Computed values

[PBEsol] monoclinic platinum nickel silicide (PtNi3Si4) (space group P21/m), (010)-oriented surface, t_film = 6.8 Å: work function = 4.80 eV
[r²SCAN] Ag4GaSn (space group C2/m), neutral Ga vacancy, 24-atom cell: mean outward shift of the defect site's first shell of neighbours = -0.089 Å, largest shift of a host atom = 0.274 Å
[MACE-MPA-0 (machine-learned potential)] tetragonal intermetallic TiFePt2 (space group P4/mmm), Ru incorporated on the Fe sublattice (Ru(Fe)), on 1 of 8 sublattice sites: substitution energy = -0.06 eV
[N12] Ga2PBi (space group I-42d), neutral P-on-Bi antisite, 32-atom cell, from the pure elements (remark: doubtful: it includes the strain energy of another functional's geometry): formation energy = -0.43 eV